Ag2TeS3 [Cc], temperature: 600, bands: hse06, doping: 19 by Boltzmann transport at a constant relaxation time (r2SCAN's bands fitted to HSE06's, with spin-orbit coupling) -> p-type Seebeck coefficient S (10¹⁹ cm⁻³, 600 K, CRTA) 477 uV/K, hole conductivity effective mass at 600 K and a carrier concentration of 10¹⁹ cm⁻³ 1.56 m0, complexity factor at 600 K under 10¹⁹ cm⁻³ hole doping 1.5, p-type PF_max (600 K, τ = 10 fs) 20.9 μW/(cm K²), maximum p-type power factor along the best axis at 600 K (τ = 10 fs) 35.9 μW/(cm K²), thermoelectric power factor (PF) anisotropy ratio, best/worst axis, with hole doping optimised for the best axis (T = 600 K) 3.5
Cu2VO3(AsO4) [Cm] by r2SCAN+U -> volume 12.4 Å3/atom